{"formula": "Sc2S2Se", "sg": "Immm", "xc": "MACE-MPA-0 (machine-learned potential)", "wavenumber of the lowest-lying optical phonon at the Brillouin zone centre (negative if imaginary) [1/cm]": 60.52}
{"formula": "SrAg2S2", "sg": "P-3m1", "xc": "PET-MAD-S 1.6 (machine-learned potential)", "wavenumber of the lowest-lying optical phonon at the Brillouin zone centre (negative if imaginary) [1/cm]": 64.74}
{"formula": "TaPd3", "sg": "Pmmn", "xc": "PET-OMat-S (machine-learned potential)", "wavenumber of the lowest-lying optical phonon at the Brillouin zone centre (negative if imaginary) [1/cm]": 94.51}
{"formula": "AgCuNiSn", "sg": "Ama2", "xc": "SevenNet-l3i5 (machine-learned potential)", "wavenumber of the lowest-lying optical phonon at the Brillouin zone centre (negative if imaginary) [1/cm]": 46.49}
{"formula": "Y4PdAg2Ga", "sg": "R-3m", "xc": "PET-OMAD-S (machine-learned potential)", "wavenumber of the lowest-lying optical phonon at the Brillouin zone centre (negative if imaginary) [1/cm]": 59.46}
{"formula": "Sc2ZrCo3", "sg": "P4/mmm", "xc": "PBEsol", "wavenumber of the lowest-lying optical phonon at the Brillouin zone centre (negative if imaginary) [1/cm]": 92.06}
{"formula": "CsK2Cl3", "sg": "Immm", "xc": "PET-MAD-S 1.6 (machine-learned potential)", "wavenumber of the lowest-lying optical phonon at the Brillouin zone centre (negative if imaginary) [1/cm]": 55.00}
{"formula": "Al5P2As2Sb", "sg": "R3m", "xc": "PBEsol", "wavenumber of the lowest-lying optical phonon at the Brillouin zone centre (negative if imaginary) [1/cm]": 43.61}